Computed values

## SiC2 (P-3m1, No. 164), +1% biaxial strain parallel to (0001)
PBEsol results
elastic strain energy: 2.458 meV atom⁻¹
mean biaxial stress (tension positive): 5.426 GPa

## TaMo3Se8 (P-6m2, No. 187), +1.6% biaxial (0001) strain at constant perpendicular cell length
PBE+D3(BJ) results
elastic strain energy: 6.492 meV atom⁻¹
mean biaxial stress (tension positive): 3.320 GPa

## Al3As2Sb (P3m1, No. 156), -4.5% biaxial (11-20) strain at constant perpendicular cell length
PET-OMat-S+D3(BJ) (machine-learned potential) results
elastic strain energy: 53.83 meV atom⁻¹
mean biaxial stress (tension positive): -8.360 GPa

## ordered MgGe0.5Si0.5O3 (Cc, No. 9), +1.2% biaxial strain parallel to (010)
PBEsol results
elastic strain energy: 1.994 meV atom⁻¹
mean biaxial stress (tension positive): 2.733 GPa